First-principles data

1. C<sub>4</sub>VW<sub>3</sub> (space group Fmm2): RPA@PBEsol (remark: doubtful: it includes the strain energy of another functional's geometry) formation energy -0.18 eV/atom
2. ScNbC2 (space group P63/mmc), (11-20) surface, 4.8 Å film: DFT-PBEsol surface energy 2.99 J/m2
3. Cu<sub>2</sub>MnS<sub>4</sub>Si (space group I-42m): DFT-PBEsol (remark: without LO-TO splitting) highest zone-center phonon frequency 488 cm-1
4. AlBa<sub>2</sub>Ge<sub>4</sub>Mg<sub>3</sub> (space group P-4m2), As-for-Ge substitution (site 1 of 3), 12.5% As-doped: DFT-r2SCAN density of states within about 0.4 eV of the Fermi level 0.189 states/eV per atom